{"compound": "1T-titanium disulfide", "space_group": "P-3m1, #164", "system": "Br(S), 12.5% Br", "method": "r²SCAN+D3(BJ)", "length of lattice vector a [Å]": 3.419, "c-axis lattice parameter [Å]": 5.847, "average distance from the impurity site to the 3 nearest atoms [Å]": 2.641, "relative variation of the volume per atom [%]": 3.566}
{"compound": "Ga3Al2PAs4", "space_group": "P1", "system": "S substituting for As (site 4 of 4), 1 in 12", "method": "PBEsol", "substitution energy E_sub [eV]": 0.35}
{"compound": "Ta2MoFe", "space_group": "Fm-3m", "system": "(110) surface, 6.6 Å film", "method": "MGGAC", "remark": "doubtful", "E_vac − EF [eV]": 4.81}
{"compound": "Rh-Cu-Al compound RhCu4Al5", "space_group": "P4/m, #83", "system": "(110)-oriented surface, 4.6 Å film", "method": "HSE06", "E_vac − EF [eV]": 4.21}
{"compound": "CaCuBi", "space_group": "F-43m", "system": "(110) surface, 7.0 Å film", "method": "r2SCAN", "electron affinity [eV]": 3.43}
{"compound": "Sr2MnSi2O7", "space_group": "P-421m", "method": "PBEsol+U", "maximum local spin moment [μ_B]": 4.588}
{"compound": "K2PtCl6-type potassium hexachlorotitanate", "system": "(111)-oriented surface, 5.6 Å film", "method": "r²SCAN+rVV10", "γ_surf [J/m2]": 0.16}
{"compound": "tantalum palladium telluride TaPd6Te", "space_group": "P4/mmm, #123", "method": "TM", "density of states N(E) averaged over approximately EF ± 0.4 eV [states/eV per atom]": 0.520}
{"compound": "InGaNSb", "space_group": "Pmn2_1, #31", "method": "PBEsol", "density of states N(E) averaged over approximately EF ± 0.2 eV [states/eV per atom]": 0.198, "G_Hill [GPa]": 30.45, "E_VRH [GPa]": 80.65, "Poisson's ratio (Voigt–Reuss–Hill average)": 0.324, "aggregate compressional wave velocity VP [km/s]": 4.291, "polycrystalline shear wave velocity [km/s]": 2.189}
{"compound": "Y2Sc3AlN6", "space_group": "C2", "system": "neutral N vacancy (site 1 of 3), 48-atom cell", "method": "r2SCAN", "mean outward displacement of first-shell atoms from the defect site [Å]": 0.083, "greatest distance moved by any host atom [Å]": 0.156}
{"compound": "Mg4HfAg5", "space_group": "P4/mmm", "system": "(101) surface, 9.4 Å film", "method": "HSE06", "density of states N(E) averaged over approximately EF ± 0.2 eV [states/eV per atom]": 0.387}
{"compound": "HfZrWIr", "space_group": "F-43m", "method": "LDA", "density of states N(E) averaged over approximately EF ± 0.4 eV [states/eV per atom]": 0.752}
{"compound": "Nb-W-Mo compound Nb3W4Mo4", "space_group": "C2/m, #12", "method": "PBEsol", "remark": "without LO-TO splitting", "maximum zone-center phonon frequency (no LO-TO splitting) [cm-1]": 257}
{"compound": "Ge2Bi2Te5", "space_group": "P1", "system": "neutral Bi vacancy (site 3 of 4), 36-atom cell, from the pure elements", "method": "optB88-vdW", "remark": "doubtful: it includes the strain energy of another functional's geometry", "formation energy E_f [eV]": 0.81}
{"compound": "Ba-Mg-Bi compound Ba2MgBi2", "space_group": "Ibam, #72", "method": "LDA", "calculated energy band gap [eV]": 0.68}
{"compound": "HfZr3", "space_group": "Pmm2", "system": "neutral C interstitial, 32-atom cell, Zr-rich", "method": "SevenNet-l3i5 (machine-learned potential)", "formation energy E_f [eV]": -2.30}
{"compound": "europium nickel silicide EuNiSi2", "space_group": "Cmcm, #63", "system": "Ca(Eu), 1 in 8", "method": "r2SCAN", "remark": "not the ground state", "density of states N(E) averaged over approximately EF ± 0.4 eV [states/eV per atom]": 1.354, "spin polarization around the Fermi energy [%]": 70.65, "total magnetization of the cell [μ_B]": 47.33, "maximum local spin moment [μ_B]": 6.682}
{"compound": "HgP2", "space_group": "P63/mmc", "system": "(11-20) surface, 4.9 Å film", "method": "HSE06", "calculated energy band gap [eV]": 1.33}
{"compound": "Sr4Cu2Al3", "space_group": "C2/m", "system": "(110) surface, 15.5 Å film", "method": "HSEsol", "E_vac − EF [eV]": 2.61}
{"compound": "zinc chromium aluminum oxide Zn2CrAl3O8", "space_group": "R-3m, #166", "system": "neutral Al(Zn), 28-atom cell", "method": "HSE06", "remark": "doubtful: the moment doesn't fit the electron count, so bands are partly filled on this k-mesh", "calculated widest DOS gap near the Fermi level EF [eV]": 3.588, "calculated energy of the lowest unoccupied state relative to the highest occupied state [eV]": 0.000, "total magnetization of the cell [μ_B]": 6.75, "maximum local spin moment [μ_B]": 3.410}
{"compound": "V-Cr compound V3Cr", "space_group": "P4/mmm, #123", "method": "HSE06", "density of states N(E) averaged over approximately EF ± 0.2 eV [states/eV per atom]": 1.102, "average vF [10⁵ m/s]": 4.598}
{"compound": "ordered SnSSe0.75Te0.25", "space_group": "Cm, #8", "system": "Ga(Sn) (site 3 of 3), 1 in 8", "method": "PBEsol", "substitution energy E_sub [eV]": 0.32}
{"compound": "BiSb7O12", "space_group": "P1, #1", "method": "PBEsol", "hole eff. mass (directional harmonic avg.) [m_0]": 1.211, "alloy formation enthalpy from the P21/c parent compounds Bi2O3 and Sb2O3 [meV per atom]": 0.401}
{"compound": "Nb-Au compound Nb2Au", "space_group": "P4/nmm, #129", "method": "r2SCAN", "length of lattice vector a [Å]": 3.373, "c-axis lattice parameter [Å]": 9.392, "theoretical density [g/cc]": 11.89, "mean distance to the closest neighbouring atom [Å]": 2.834, "mean separation ⟨d⟩ between niobium and its 14 closest neighbors [Å]": 3.048}